Simulation summary

Ti3SiO8 [P3m1] / r2SCAN (remark: doubtful: the cell and its end members may not have kept one structure) / alloy formation enthalpy from the P63/mmc parent compounds SiO2 and TiO2: 15.14 meV/atom